Simulation summary

Within HISS, orthorhombic Mg$_2$Rh$_3$In in Cmmm is found to have a density of states within about 0.4 eV of the Fermi level of 0.308 states/eV per atom.

orthorhombic RbAgO$_2$ in Pmmm was studied in DD-r2SCANH (remark: doubtful: the step to a band edge, which was taken from another method's bands, may not hold here), where its calculated band gap equals 2.75 eV.

Within MACE-MPA-0 (machine-learned potential), rhombohedral InSbO$_3$ in R3m is found to have a bulk modulus of 64 GPa.

Within HSE06 hybrid DFT, a (110)-oriented tetragonal TaNbMoMn surface in P4mm (13.2 Å slab) is found to have a calculated band gap of 0.00 eV.

a (010)-oriented orthorhombic SrAu$_2$SiSe$_4$ surface in I222 (15.4 Å slab) was studied in DFT (PBEsol), where its surface energy equals 0.34 J/m2.

The (010) surface of RaAg2SnS4 in I222 (7.2 Å film) was studied in SCAN+rVV10, where its ionization energy equals 6.08 eV.

A substitutional Zr impurity at the Hf site (site 4 of 4) in rhombohedral Hf$_7$C$_3$ in R$\bar{3}$m (on 1 of 28 sublattice sites) was studied in DFT (PBEsol), where its substitution energy equals 0.05 eV.

Within DFT-LDA, HfZr4PtS12 in C2/m is found to have a hole mass (harmonic mean over directions) of 0.898 m_e.

a (110)-oriented tetragonal La$_2$AsTe surface in P4/mmm (6.3 Å slab) was studied in r2SCAN+SOC, where its density of states within about 0.2 eV of the Fermi level equals 0.505 states/eV per atom.

a (001)-oriented cubic EuPtGe surface in P2$_1$3 (9.7 Å slab) was studied in HSE06 hybrid DFT, where its net magnetic moment equals 2.36 μB/atom.

Within DFT (PBEsol), a (100)-oriented tetragonal SrCu$_2$SiS$_4$ surface in I$\bar{4}$2m (15.3 Å slab) is found to have an electron affinity of 3.37 eV.

A neutral O interstitial in Fe6PdNi5 in Cmmm (36-atom cell) was studied in r2SCAN meta-GGA (remark: doubtful), where its net spin moment of the cell equals 63.7 μB.